Computed values

PBE run on TiSn4S10, Cl substituting for S (site 1 of 5) in a sheet, 10% Cl finished: work function = 5.4 eV
PBEsol run on AuCu5 (P2/m), (001) surface, 12.8 Å film finished: work function = 4.5 eV
PBE run on orthorhombic AlCu₃ (Pmmn, orthorhombic), (001) surface, 9.0 Å slab finished: work function = 4.5 eV
PBEsol run on MnAu2 (I4/mmm), (110) surface, 4.7 Å film finished: work function = 4.8 eV
PBEsol run on trigonal C₃NbTa₂ (P3̄m1, trigonal), (101̄0) surface, 10.9 Å slab finished: work function = 4.3 eV
PBEsol run on monoclinic GePt₂Si (P2₁/m, monoclinic), (010) surface, 7.3 Å slab finished: work function = 4.8 eV
PBE run on TiMoAl6 (C2/m), (010) surface, 9.5 Å film finished: work function = 4.3 eV
r2SCAN run on VCr2SeSTe4, sheet (remark: not the ground state; doubtful) finished: work function = 5.0 eV
PBE run on RhCo, (001) film, about 8 Å thick ({10-11} on the underlying hexagonal axes), with Ru for the outermost Co finished: work function = 5.1 eV
r2SCAN run on monoclinic Co₂GeSi (P2₁, monoclinic), (001) surface, 13.7 Å slab finished: work function = 4.6 eV
PBE run on TaW (Cmmm), (010) surface, 11.6 Å film finished: work function = 4.8 eV
vdW-DF run on CsCl-type CoSi (Pm3̄m, cubic), (110) surface, 11.7 Å slab finished: work function = 4.7 eV; vs experiment: CoSi (P213): work function = 4.87 eV (polycrystal)
PBEsol run on delta′-NTi₂, (001) surface, 11.0 Å slab finished: work function = 3.6 eV
PBEsol run on AuAg (Pmmn), (010) surface, 12.1 Å film finished: work function = 4.7 eV
PBE run on tetragonal PdPt (I4₁/amd, tetragonal), (110) surface, 8.4 Å slab finished: work function = 5.2 eV
PW91 run on orthorhombic La₃Sn₇ (Cmmm, orthorhombic), (100) surface, 9.1 Å slab finished: work function = 3.3 eV